DFT results

With r²SCAN, we obtain for BaSrPb2O6 (barium strontium lead oxide) [P4/mmm, tetragonal] (remark: doubtful) a DOS within ~0.2 eV of EF of 0.052 states/eV per atom. Calculations on Cs4ZnCl6 (cesium zinc chloride) [Im-3m, cubic] (+3% uniaxial strain along [001], other dimensions held) with PET-OMat-S (machine-learned potential) yield a ΔE vs. the undeformed cell of 1.823 meV/atom and a uniaxial stress (tension positive) of 0.443 GPa.